Computed values

r2SCAN+rVV10 gives a shorted capacitor of polar (Pca21) Hf0.5Zr0.5O2 (001) between Si-ended CoSi2(001) electrodes (8 cation planes thick, ordered alloy, fluorite-type CoSi2 strained to fit the film, abrupt single-domain model, polarization counted from cubic fluorite, with 1/2 O added for each outermost cation at its top interface, polarized away from the top interface, at the interface that the polarization points away from) (remark: not checked against measurements; the electrode is strained by up to 5.1%) a density of atomic contacts across the interface between film-side O and electrode-side Si of 11.4 per nm², a d_min(O_film–Si_electrode) of 1.64 Å, a mean interfacial bond length between film O and electrode Si of 1.65 Å, a density of atomic contacts across the interface between film-side Zr and electrode-side Si of 7.6 per nm², a d_min(Zr_film–Si_electrode) of 3.21 Å and a mean interfacial bond length between film Zr and electrode Si of 3.32 Å.